Calculated properties

Q: What does r²SCAN give for Y2ZnO2 [I4/mmm]?
A: The spectral width of the transparent region above the lowest plasmon frequency is 0.35 eV, the hyperbolic bandwidth is 0.90 eV, the metric chroma (C*) is 11, the L* value is 70, the a* value is 11 and the CIE 1976 colour parameter b* is -3.

Task: estimate the r²SCAN result for KGa2F6 [Fm-3m].
Answer: spectral width of the transparent region above the lowest plasmon frequency 6.60 eV, hyperbolic bandwidth 0.00 eV, metric chroma (C*) 94, L* value 88, a* value -8 and CIE 1976 colour parameter b* 93

Q: What does r²SCAN give for SrLa2Bi2O2 [I4/mmm]?
A: The spectral width of the transparent region above the lowest plasmon frequency is 0.42 eV, the hyperbolic bandwidth is 1.86 eV, the metric chroma (C*) is 37, the L* value is 63, the a* value is 35 and the CIE 1976 colour parameter b* is 13.

Task: estimate the r²SCAN result for LaB6 [Pm-3m].
Answer: spectral width of the transparent region above the lowest plasmon frequency 0.22 eV, hyperbolic bandwidth 0.00 eV, metric chroma (C*) 17, L* value 54, a* value -15 and CIE 1976 colour parameter b* -8

Task: estimate the r2SCAN+rVV10 result for Sc3As2S [Immm].
Answer: spectral width of the transparent region above the lowest plasmon frequency 0.00 eV, hyperbolic bandwidth 0.00 eV, metric chroma (C*) 2, L* value 65, a* value -1 and CIE 1976 colour parameter b* -2

Q: What does r2SCAN+rVV10 give for Na3W2O7 [P4_2/mnm]?
A: The spectral width of the transparent region above the lowest plasmon frequency is 2.10 eV, the hyperbolic bandwidth is 0.75 eV, the metric chroma (C*) is 13, the L* value is 32, the a* value is 1 and the CIE 1976 colour parameter b* is -13.

Q: What does r²SCAN give for CdSc8Hf3Zr4N16 [R3m]?
A: The spectral width of the transparent region above the lowest plasmon frequency is 0.46 eV, the hyperbolic bandwidth is 0.00 eV, the metric chroma (C*) is 55, the L* value is 44, the a* value is 55 and the CIE 1976 colour parameter b* is -3.

Q: What does r²SCAN give for Na2Al2GeSb [P4mm]?
A: The spectral width of the transparent region above the lowest plasmon frequency is 0.00 eV, the hyperbolic bandwidth is 0.50 eV, the metric chroma (C*) is 14, the L* value is 67, the a* value is -8 and the CIE 1976 colour parameter b* is -11.

Task: estimate the r²SCAN result for Na3PdC2 [R-3m].
Answer: spectral width of the transparent region above the lowest plasmon frequency 0.40 eV, hyperbolic bandwidth 0.13 eV, metric chroma (C*) 22, L* value 54, a* value -5 and CIE 1976 colour parameter b* -22

Task: estimate the r²SCAN result for V3C8O6 [P-31m].
Answer: spectral width of the transparent region above the lowest plasmon frequency 0.42 eV, hyperbolic bandwidth 0.51 eV, metric chroma (C*) 8, L* value 47, a* value -7 and CIE 1976 colour parameter b* -4

Q: What does r²SCAN give for TlCdO2 [P4/mmm]?
A: The spectral width of the transparent region above the lowest plasmon frequency is 0.00 eV, the hyperbolic bandwidth is 0.00 eV, the metric chroma (C*) is 16, the L* value is 46, the a* value is 14 and the CIE 1976 colour parameter b* is -9.